| Formula | Symmetry | Case | observed | Theory | Result |
|---|---|---|---|---|---|
| Co | Fm-3m, cubic | - | density 8.8 g/cm³ (fcc, 298 K), cohesive energy 440 kJ/mol (fcc, heat of atomization at 298 K) | r²SCAN | calculated density 9.03 g/cm3; decomposition energy (negative if stable) 6 meV/atom; E_coh per atom 4.73 eV/atom; total DOS at the Fermi energy 0.62 per eV per atom |
| lanthanum nickel germanide (LaNiGe3) | I4mm, tetragonal | - | - | PBEsol | formation energy per atom -0.7 eV/atom |
| Y4Co3Ga16 intermetallic | P4/mmm, tetragonal | - | - | r²SCAN | formation energy per atom -0.5 eV/atom |
| AuHg2 intermetallic | I4/mcm, tetragonal | - | - | r²SCAN | bulk modulus K 62 GPa |
| calcium ruthenium oxide (Ca2Ru2O7) | Fd-3m, cubic | - | - | r²SCAN | bulk modulus K 168 GPa |
| α-Hf | - | - | density 13.3 g/cm³ (hcp, 298 K), cohesive energy 6.44 eV per atom (0 K) | r²SCAN | calculated density 13.32 g/cm3; decomposition energy (negative if stable) 0 meV/atom; E_coh per atom 6.43 eV/atom; total DOS at the Fermi energy 0.62 per eV per atom |
| BaPt intermetallic | Fm-3m, cubic | - | - | HSE06, of the electrons alone, at long wavelengths | birefringence δ 0.000; refr. index 3.625 |
| GaGe4As | P3m1, trigonal | temperature: 300 | - | r²SCAN | lattice thermal conductivity along the c axis at 300 K (BTE, r2SCAN) 38.11 W/m·K |
| Ba2Mg3PbSb3 | P-3m1 | - | - | r²SCAN | formation energy per atom -0.9 eV/atom |
| Sc5GeTe4 | I4/m | - | - | r²SCAN | bulk modulus K 65 GPa |
| Ti6NbCN6 | R3m, rhombohedral | - | - | r²SCAN | calculated density 5.79 g/cm3; decomposition energy (negative if stable) 25 meV/atom; E_coh per atom 6.79 eV/atom; total DOS at the Fermi energy 0.43 per eV per atom |
| neodymium rhodium selenide (NdRhSe3) | Cmcm, orthorhombic | - | - | r²SCAN | modulus of elasticity in shear 51 GPa; Young modulus 129 GPa |